V_O–S complex near the a-Al₂O₃/a-InGaZnO₄ interface, 5.1 Å into the amorphous Al2O3 from interface 1 by HISS (remark: one site in one model; a nearby site is lower; a lower state of another sort isn't counted; a lower structure may be missing; includes a wider rearrangement of the stack; not checked against measurements) -> binding energy (positive if bound) relative to a free S atom (Fermi level at the VBM of amorphous InGaZnO4) 6.19 eV, binding energy (positive if bound) relative to a free S atom (Fermi level at mid-gap of amorphous InGaZnO4) 2.63 eV